formula	case	functional	remark	²⁷Al isotropic hyperfine coupling constant [MHz]	²⁷Al anisotropic hyperfine constant b (A∥ = a + 2b) [MHz]
sapphire (Al2O3)	Au interstitial (Au_i), charge 0, spin 1/2, about C1 symmetry, nucleus: Al with 5 O at 1.79 to 1.95 Å, 2.28 Å from the atom with the most spin	r2SCAN on HSE06 geometries	this charge is never the stable one; the isotropic part lacks core polarization	134	8.42
AlN	Cr at the Al position (Cr_Al), charge -2, spin 5/2, about C3v symmetry, nucleus: Al with 4 N at 1.82 to 1.92 Å, 3.0 Å from the atom with the most spin, mean of 3 alike	PBEsol on HSE06 geometries	the isotropic part lacks core polarization	2.61	0.52